Computed values

A surface Ru atom (bonded to 9 Ru, and to Cl of the adsorbate; level with the adsorbate-free surface's top heavy atom; one of 2 alike) beside intact adsorbed SiMe2Cl2 on uncovered (0001) face of ruthenium (coverage 0.99 per nm²) was studied in RPBE ΔSCF on r2SCAN+rVV10 geometries (remark: its lab check passed, but had no case like this; at best metastable, as a reacted form is lower), where its EB(Ru 3d5/2) (EF = 0, calibrated to one experimental line) equals 279.69 eV and its EB(Ru 3d5/2) − EB(substrate Ru 3d5/2) equals -0.30 eV.